Calculated properties

cubic Cs2AgScCl6 (space group Fm-3m)
functional: DFT-HSE06
calculated band gap: 4.90 eV

Cu2HgSnTe3Se (space group Cm)
functional: r2SCAN+rVV10
crystal density: 6.64 g/cm3
energy relative to competing phases: 15 meV per atom
cohesive energy of the solid: 3.01 eV per atom

KNaSiF6 (space group Pnma)
functional: r2SCAN+rVV10
effective mass of electrons: 0.58 m₀

tetragonal MgSnSb2 (space group I-42d), pair: Mg Sn
functional: a learned potential, in random cells that it relaxed and DFT didn't
MLFF-predicted energy of ordering for MLFF-relaxed structures not relaxed in DFT: 58 meV per atom

monoclinic C2O2N2Br2 (space group P21/c)
functional: r2SCAN+rVV10
G: 3 GPa
Young's modulus (Y): 9 GPa

Cu2CdGeTe4 (space group Pmn21)
functional: r2SCAN+rVV10
total magnetic moment per atom: 0.00 μ_B/atom

monoclinic Ba2GaSnN (100) surface (space group P21/m)
functional: DFT-r2SCAN
surface energy γ: 0.42 J m-2

tetragonal YCu2Ga2 (space group P4/nmm)
functional: DFT-r2SCAN
total magnetic moment per atom: 0.00 μ_B/atom

hexagonal CsTbS2 (0001) surface (space group P63/mmc)
functional: r2SCAN+rVV10
remark: 4f levels left out
CBM depth below vacuum (semi-local functional): -0.42 eV
E_vac − E_VBM (semilocal DFT): 2.06 eV

rhombohedral B13C2 (10-14) surface
functional: DFT-r2SCAN
surface energy γ: 2.67 J m-2

L21 Co2ZrSn
functional: DFT-r2SCAN
largest local moment: 1.25 Bohr magnetons
net magnetization: 0.38 T
absolute spin polarisation at the Fermi level: 100 %
min(E_non-FM) − EFM: 119 meV per magnetic atom
expt.: saturation moment per atom = 0.378 μB (L2_1)

Sc4GeN3 (space group P63/mmc), (10-10) surface
functional: RPBE
O adsorption energy (RPBE): -1.055 eV

rhombohedral ZrNbCCl (space group R3m)
functional: DFT-r2SCAN
V/N: 16.0 Å³ per atom

tetragonal ordered Ge0.25Si0.75 (space group P-4m2)
functional: DFT-r2SCAN
ΔEf: 0.01 eV per atom

hexagonal PrCuSi (space group P63/mmc)
functional: r2SCAN, from the Fermi surface
average Drude plasma frequency: 2.86 eV

orthorhombic Sr3Pd2Cu (101) surface (space group Pnma)
functional: DFT-r2SCAN
surface energy γ: 0.49 J m-2